Crystal  Symmetry  Method  Remark  Direct absorption edge (α = 1 μm⁻¹) [eV]  Computed absorption onset energy minus bandgap [eV]  Direct absorption edge (α = 10 μm⁻¹) [eV]  Direct absorption coefficient at 589 nm [per μm]  Ideal PCE at 0.5 μm absorber thickness (direct transitions only) [%]
Ca1 O12 S3 Zr1  #161  r2SCAN shifted to the HSE06 gap  -  5.94  0.03  6.13  0.00  0.0
O4 Sb1 Ta1  #36  r2SCAN shifted to the HSE06 gap  -  4.22  0.31  4.51  0.00  0.0
RbLiS  P4/nmm  r2SCAN shifted to the HSE06 gap  -  3.94  0.10  4.40  0.00  0.1
Br4 Cl1 Li1 Pb2  #12  r2SCAN+rVV10 shifted to the HSE06 gap  -  4.03  0.31  4.47  0.00  0.0
Ba3 Ca1 O9 Ta2  #164  r2SCAN shifted to the HSE06 gap  -  5.21  0.36  5.54  0.00  0.0
K3Pm3NpS8  R-3m  r2SCAN+rVV10 shifted to the HSE06 gap  4f levels left out  3.42  0.44  4.22  0.00  0.8
Ba1 Fe1 O7 P2  #14  r2SCAN+U shifted to the HSE06 gap  -  4.73  0.50  6.91  0.00  0.0
Li1 Na2 O4 U1  #139  r2SCAN+U shifted to the HSE06 gap  -  4.75  1.09  5.67  0.00  0.0